LDA predicts that HfTiZr2O2 (space group Cm) (remark: doubtful: it includes the strain energy of another functional's geometry) has an energy relative to the Pm ordering with 46% unlike pairs of -4.659 meV atom⁻¹.